DFT results

| formula | functional | remark | unrelaxed work of separation [J/m²] | spacing [Å] | work function of the contact [eV] | change of vacuum level on adding the sheet [eV] |
|---|---|---|---|---|---|---|
| ML PtSe$_{2}$ in contact with Ru(11-20) | r2SCAN+rVV10 | the sheet didn't stay whole | 4.38 | 1.54 | 4.45 | 0.697 |
| ML PbI$_{2}$ in contact with Pb(111) | r2SCAN+rVV10 | - | 0.251 | 3.62 | 3.81 | 0.0443 |
| ML α-In$_{2}$Se$_{3}$ (tetrahedral In down) in contact with Al(111) | r2SCAN+rVV10 | - | 0.329 | 3.33 | 4.15 | 1.39 |
| ML GaS in contact with Al(110) | r2SCAN+rVV10 | - | 0.310 | 2.98 | 4.01 | 0.0285 |
| ML MoS$_{2}$ in contact with HfTe$_{2}$ | r2SCAN+rVV10 | - | 0.264 | 3.51 | 4.89 | 0.0401 |
| ML HfS$_{2}$ in contact with TiC(100) | r2SCAN+rVV10 | - | 0.548 | 2.85 | 4.66 | 0.432 |
| ML MoSe$_{2}$ in contact with HfTe$_{2}$ | r2SCAN+rVV10 | - | 0.266 | 3.59 | 4.88 | -0.0186 |
| monolayer TiS3 on PdTe2 | r2SCAN+rVV10 | - | 0.310 | 3.36 | 4.79 | 0.269 |
| ML GaS in contact with Ir(111) | r2SCAN+rVV10 | - | 0.866 | 2.31 | 5.63 | -1.17 |
| ML α-In$_{2}$Se$_{3}$ (tetrahedral In down) in contact with Rh(100) | r2SCAN+rVV10 | the sheet didn't stay whole | 2.97 | 1.93 | 5.22 | 0.127 |
| ML MoS$_{2}$ in contact with Fe(110) | r2SCAN+rVV10 | - | 1.62 | 2.13 | 4.97 | -0.0591 |
| ML PbI$_{2}$ in contact with In(101) | r2SCAN+rVV10 | - | 0.247 | 3.57 | 3.95 | -0.0598 |